Computed values

Within RPBE//rev-vdW-DF2, the SiH2OH* fragmentation step giving SiH2* + OH* on an Ru(10-15) slab (remark: a bond is so stretched that an adsorbate may be little more than its pieces; the barrier may be far too high, as the path may not begin at the reactant's lowest pose) is found to have a barrier height from the adsorbed reactant to the transition state of 1.05 eV.
Within RPBE//rev-vdW-DF2, *MoO2(C2H5)Br → *MoO2(C2H4)Br + *H over Mo(110) is found to have a barrier height from the adsorbed reactant to the transition state of 0.87 eV.